First-principles data

DFT (r2SCAN) run on baddeleyite-type HfO2, nearest-neighbor H_i–O_i pair, charge +1, at a 3-fold site of O, C1 symmetry, local vibrational mode: the 2nd highest of 4, a bend or wag of H across its bond to O finished: fraction of the mode's kinetic energy localized on the defect's H atom = 0.84, fraction of the mode's kinetic energy on one O atom 0.97 Å from the defect H atom = 0.08
DFT (r2SCAN) run on diamond cubic Si (Fd-3m), Se on Si's site next to interstitial O, charge +1, Cs symmetry, local vibrational mode: the highest of 2, an asymmetric Si-O-Si stretch finished: fraction of the mode's kinetic energy localized on the defect's O atom = 0.80, kinetic energy fraction of the mode localized on a Si neighbor at 1.60 Å from the defect O = 0.13, kinetic energy fraction of the mode localized on a Si neighbor at 1.64 Å from the defect O = 0.07, vibration angle of the defect's O atom from a ⟨111⟩ direction = 3 deg
DFT (r2SCAN) run on 4H-SiC (P6_3mc, hexagonal), nearest-neighbor N_i–N_i pair, 4H polytype, charge -2, Cs symmetry, local vibrational mode: the highest of 6 found about its light atoms (remark: further local modes may be missing) finished: KE(N)/KE(mode) for one of the defect's two N atoms = 0.66, kinetic energy fraction of the mode localized on a C neighbor at 1.44 Å from the defect N = 0.27, kinetic energy fraction of the mode localized on a Si neighbor at 1.68 Å from the defect N = 0.04, vibration angle from the c-axis for one of the two defect N atoms = 84 deg
DFT (r2SCAN) run on alpha-quartz SiO2 (P3_221, trigonal), nearest-neighbor C_O–Mg_Si pair, charge 0, C1 symmetry, local vibrational mode: the only one, mainly a stretch of O-C (remark: the ground state's spin is unsure; may lie within the host's longitudinal optical band) finished: fraction of the mode's kinetic energy localized on the defect's C atom = 0.58, fraction of the mode's kinetic energy on one O atom 1.37 Å from the defect C atom = 0.31, kinetic energy fraction of the mode localized on a Si neighbor at 1.85 Å from the defect C = 0.03, vibration angle of the defect's C atom with respect to the c-axis = 80 deg
DFT (r2SCAN) run on α-Al2O3, nearest-neighbor Mg_Al–H_i pair, charge +2, C1 symmetry, local vibrational mode: the 2nd highest of 3, a bend or wag of H across its bond to O finished: fraction of the mode's kinetic energy localized on the defect's H atom = 0.95, fraction of the mode's kinetic energy on one O atom 1.00 Å from the defect H atom = 0.03, vibration angle of the defect's H atom with respect to the c-axis = 55 deg